Computed values

* (101̄2)-oriented NiAs-type aluminum monophosphide surface: r2SCAN meta-GGA E_surf 0.8 J/m2